DFT-HSE06 predicts that Mn on Al's site in α-Al2O3 (space group R-3c) (charge -1, spin 5/2, about C3 symmetry, nucleus: Mn with 6 O at 1.99 to 2.21 Å, part of the defect and with the most spin) (remark: transition-metal guests' couplings missed their lab check; the orbital term is left out, and may be large) has a ⁵⁵Mn principal hyperfine coupling constant of smallest magnitude of -146 MHz, an intermediate-magnitude principal value of the ⁵⁵Mn hyperfine tensor of -146 MHz, a strongest principal component of the manganese-55 hyperfine interaction of -150 MHz and a core-polarisation part of the ⁵⁵Mn Fermi contact term of -232 MHz.